Calculated properties

When Er2ZrNi2 (R-3) is calculated with DFT-r2SCAN, the energy of formation is -0.34 eV/atom. We ran SCAN on AlW₂O₆ (No. 136) and found that its energy of formation is -2.46 eV/atom. When Ir₅HgSn₆ (No. 164) is calculated with DFT-r2SCAN, the energy of formation is -0.17 eV/atom. When Y₄Bi₄Sn₆RuWO₂₈ (No. 1) is calculated with r²SCANh, the energy of formation is -2.19 eV/atom. When CrTe₂ (No. 164) is calculated with r²SCAN+rVV10, the energy of formation is -0.31 eV/atom. We ran DFT-r2SCAN on KLiWO₄ (No. 9) and found that its energy of formation is -2.40 eV/atom. When K₄W₃Mo₃O₂₀ (No. 11) is calculated with r²SCAN+U+rVV10, the energy of formation is -2.15 eV/atom. We ran DFT-r2SCAN on ullmannite-type PdSbTe and found that its energy of formation is -0.37 eV/atom. When Np₂P₂H (No. 72) is calculated with DFT-r2SCAN, the energy of formation is -1.22 eV/atom. We ran r²SCAN+rVV10 on Y₅GaTe₄ (No. 2) and found that its energy of formation is -1.48 eV/atom. When VTe₄ (No. 124) is calculated with r²SCAN+rVV10, the energy of formation is -0.24 eV/atom. When NaLi₄CuSb₂ (No. 9) is calculated with DFT-r2SCAN, the energy of formation is -0.57 eV/atom. We ran r²SCAN+rVV10 on SnGe₂S₃ (No. 11) and found that its energy of formation is -0.35 eV/atom. When Mg₄N₂Se (No. 227) is calculated with r²SCAN+rVV10, the energy of formation is -1.08 eV/atom. We ran DFT-r2SCAN on Hf3Sn2C2 (R-3m) and found that its energy of formation is -0.73 eV/atom. We ran DFT-r2SCAN on Zr2CuN (P63/mmc) and found that its energy of formation is -0.90 eV/atom.